Sn<sub>2</sub>CdIBr<sub>5</sub> (Cm, No. 8) | DFT (LDA) (remark: doubtful: it includes the strain energy of another functional's geometry) | formation energy: -0.98 eV per atom
Mg6HfZr2In3 (C2/m) | SevenNet-0 (machine-learned potential) | formation energy: -0.09 eV per atom
Ti<sub>2</sub>IClBr<sub>4</sub> (Pm, No. 6) | rev-vdW-DF2 | formation energy: -1.54 eV per atom
TaCo2Cu (P4/mmm) | DFT (PBEsol) | formation energy: -0.17 eV per atom
PbNa<sub>2</sub>Br<sub>4</sub> (Cmmm, No. 65) | DFT (PBEsol) | formation energy: -1.39 eV per atom
KMgSb (P4/nmm) | DFT (PBEsol) | formation energy: -0.59 eV per atom
Ba3MgZn2Cu6 (C2/m) | DFT (r2SCAN) | formation energy: -0.09 eV per atom
AlCdAgTe<sub>3</sub> (Cm, No. 8) | DFT (PBEsol) | formation energy: -0.31 eV per atom